Computed values

BaPtSn [#62] by r2SCAN => G-modulus 25 GPa, Young's modulus E 67 GPa
CsEuZnO3 [Cmcm], U: 5, valence: 3 by r2SCAN+U, with Eu³⁺ and U = 5 eV => band gap calculated using r²SCAN+U with explicit 4f electrons 2.09 eV
La2Ni7 [#166], double counting: fixed, kelvin: 600 by PBEsol+DMFT at 600 K with a fixed double counting => magnetic-ion share of the DMFT DOS at the gap edge where that share is smaller (0 if gapless or if a wide band sets the gap) 0.0 %
Rb2PtI4 [#123] by HSE06 => cell volume per atom 47.6 Å³/atom
Sr2MnO4 [I4/mmm] by PBE => formation enthalpy -2.45 eV atom⁻¹
EuPO3 [#149] by r2SCAN+rVV10 => cell volume per atom 15.6 Å³/atom
Ra3PdSe5 [#11] by r2SCAN+rVV10 => net magnetic moment μ 0.00 Bohr magnetons per atom
TaOsGe [Pnma] by r2SCAN => net magnetic moment μ 0.00 Bohr magnetons per atom
Ba4MnO5 [#2] by r2SCAN+U => site magnetic moment (max.) 3.83 μ_B, volume magnetization μ_0M 0.00 T, energy advantage of parallel spin alignment over the best alternative arrangement -104.6 meV per magnetic atom
Gd7Rh3 [P63mc] by r2SCAN => cell volume per atom 26.4 Å³/atom
Nd2SbO2 [#139] by r2SCAN (remark: 4f moments left out) => net magnetic moment μ 0.00 Bohr magnetons per atom
Ca2MgP2 [#36] by HSE06 => calculated band gap 2.13 eV